Calculated properties

[r2SCAN+rVV10] Cs2Ag2ZrSe4 in C222: D_calc = 5.24 g/cm3, energy above the lowest-energy combination of other phases = -10 meV/atom, cohesive energy per atom = 3.90 eV per atom
[r2SCAN+rVV10] Ba2MnTe3 in Pnma: D_calc = 5.43 g/cm3, energy above the lowest-energy combination of other phases = -19 meV/atom, cohesive energy per atom = 4.19 eV per atom
[r2SCAN] CdAsP in Pna21: D_calc = 4.73 g/cm3, cohesive energy per atom = 2.59 eV per atom
[r2SCAN] InSiS3 in P-31m: D_calc = 3.46 g/cm3, energy above the lowest-energy combination of other phases = 12 meV/atom, cohesive energy per atom = 3.90 eV per atom
[r2SCAN] Nd3Co2B2N3 in I4/mmm: D_calc = 7.75 g/cm3, energy above the lowest-energy combination of other phases = -6 meV/atom, Fermi-level density of states = 0.23 per eV per atom
[r2SCAN+U] Rb2W2O7 (rubidium ditungstate) in P21/c: D_calc = 6.34 g/cm3, energy above the lowest-energy combination of other phases = -21 meV/atom
[r2SCAN] Ca2Fe2N3 in C2/m: D_calc = 4.20 g/cm3, energy above the lowest-energy combination of other phases = 6 meV/atom, cohesive energy per atom = 4.71 eV per atom
[r2SCAN] LaTiSbO6 in P312: D_calc = 5.48 g/cm3, energy above the lowest-energy combination of other phases = 8 meV/atom, cohesive energy per atom = 5.98 eV per atom
[r2SCAN] Sm2(CN2)3 in C2/m: D_calc = 4.68 g/cm3, energy above the lowest-energy combination of other phases = -272 meV/atom
[r2SCAN] MgCo2O4 (magnesium cobaltite) in Fd-3m: D_calc = 5.19 g/cm3, energy above the lowest-energy combination of other phases = -32 meV/atom, cohesive energy per atom = 5.06 eV per atom
[r2SCAN] orthorhombic bismuth tantalate: D_calc = 9.05 g/cm3, energy above the lowest-energy combination of other phases = -31 meV/atom, cohesive energy per atom = 5.99 eV per atom [measured: BiTaO4 (phase not stated): density 9.149 g/cm³ (from XRD lattice parameters)]
[optB86b-vdW] CaPb2O2Cl2 in C2/m: D_calc = 5.86 g/cm3, energy above the lowest-energy combination of other phases = -14 meV/atom
[r2SCAN] Zr3TlC in Pm-3m, spin polarisation off: D_calc = 8.52 g/cm3, cohesive energy per atom = 5.89 eV per atom, Fermi-level density of states = 0.515 per eV per atom
[r2SCAN+U] orthorhombic YTiO3: D_calc = 5.28 g/cm3, energy above the lowest-energy combination of other phases = -42 meV/atom
[r2SCAN] FeCoP in Pnma: D_calc = 7.50 g/cm3, energy above the lowest-energy combination of other phases = -30 meV/atom, cohesive energy per atom = 4.69 eV per atom, Fermi-level density of states = 0.25 per eV per atom
[r2SCAN] Ca2InGe2 in P4/mbm: D_calc = 4.72 g/cm3, energy above the lowest-energy combination of other phases = 27 meV/atom, cohesive energy per atom = 3.49 eV per atom, Fermi-level density of states = 0.39 per eV per atom
[r2SCAN+U] BaY2CoO5 in Immm: D_calc = 6.05 g/cm3, energy above the lowest-energy combination of other phases = 12 meV/atom
[r2SCAN+rVV10] K2Hf2S5 in C2/c: D_calc = 4.25 g/cm3, energy above the lowest-energy combination of other phases = 50 meV/atom, cohesive energy per atom = 5.13 eV per atom
[PBEsol] Zr8Sn4CN3 in P-3m1: D_calc = 7.66 g/cm3, energy above the lowest-energy combination of other phases = 13 meV/atom, Fermi-level density of states = 0.42 per eV per atom
[r2SCAN] Ba4Cu3Mn2O4S4 in Ibam: D_calc = 5.69 g/cm3, energy above the lowest-energy combination of other phases = 73 meV/atom, cohesive energy per atom = 4.75 eV per atom, Fermi-level density of states = 0.13 per eV per atom
[r2SCAN] rhombohedral LaOF in R-3m: D_calc = 6.04 g/cm3, energy above the lowest-energy combination of other phases = -58 meV/atom, cohesive energy per atom = 6.71 eV per atom [measured: LaOF (phase not stated): density 6.02 g/cm³]
[r2SCAN] Hf3WN6 in Cmc21: D_calc = 10.95 g/cm3, energy above the lowest-energy combination of other phases = 47 meV/atom, cohesive energy per atom = 7.04 eV per atom
[r2SCAN] perovskite SrRhO3 in Pnma: D_calc = 6.53 g/cm3, energy above the lowest-energy combination of other phases = 20 meV/atom, cohesive energy per atom = 4.97 eV per atom, Fermi-level density of states = 0.41 per eV per atom
[r2SCAN+U] InMoO3 in P-1: D_calc = 6.40 g/cm3, energy above the lowest-energy combination of other phases = 176 meV/atom
[r2SCAN] cubic perovskite strontium ferrate(IV): D_calc = 5.66 g/cm3, energy above the lowest-energy combination of other phases = -16 meV/atom, cohesive energy per atom = 5.28 eV per atom, Fermi-level density of states = 0.17 per eV per atom [measured: density 5.488 g/cm³ (perovskite, from unit-cell volume)]
[r2SCAN] WGe2 in I4/mmm: D_calc = 12.10 g/cm3, energy above the lowest-energy combination of other phases = 129 meV/atom, cohesive energy per atom = 5.11 eV per atom, Fermi-level density of states = 0.20 per eV per atom [measured: density 12.1 g/cm³ (MoSi2 type, X-ray density, Ge-rich limit of homogeneity range, X-ray powder diffraction)]
[r2SCAN+rVV10] Na3Sr3GaP4 in P63mc: D_calc = 3.14 g/cm3, energy above the lowest-energy combination of other phases = -23 meV/atom, cohesive energy per atom = 3.37 eV per atom
[r2SCAN] cattierite (cobalt disulfide): D_calc = 4.84 g/cm3, energy above the lowest-energy combination of other phases = -30 meV/atom, cohesive energy per atom = 3.98 eV per atom [measured: density 4.8213 g/cm³ (cattierite, X-ray density)]
[r2SCAN] Ti8C4N in R-3m: D_calc = 4.68 g/cm3, energy above the lowest-energy combination of other phases = 15 meV/atom, cohesive energy per atom = 6.61 eV per atom, Fermi-level density of states = 0.39 per eV per atom
[r2SCAN+rVV10] CdAlSbSe in Pmn21: D_calc = 4.95 g/cm3, energy above the lowest-energy combination of other phases = -12 meV/atom, cohesive energy per atom = 3.15 eV per atom
[r2SCAN] Sr2Cu2In in Immm: D_calc = 5.43 g/cm3, energy above the lowest-energy combination of other phases = 51 meV/atom, cohesive energy per atom = 2.97 eV per atom, Fermi-level density of states = 0.50 per eV per atom
[r2SCAN] Hf2PbC (hafnium lead carbide) in P63/mmc: D_calc = 13.34 g/cm3, energy above the lowest-energy combination of other phases = -41 meV/atom, cohesive energy per atom = 6.56 eV per atom, Fermi-level density of states = 0.36 per eV per atom